Computed values

compound, symmetry, functional, result
ordered ZnSe0.25S0.5Te0.25, "Pmm2, orthorhombic", r2SCAN+rVV10, maximum zone-centre phonon frequency ω_max of the modelled cell 292.9 cm^-1; mixing energy relative to Zn4Se3Te and Zn4S3Te in the Pmm2 structure 4.426 meV per atom
Zn2Cd4SeTe5, P3m1, PBEsol, lowest Γ-point phonon frequency excluding acoustic modes (imaginary reported as negative) 20.20 cm^-1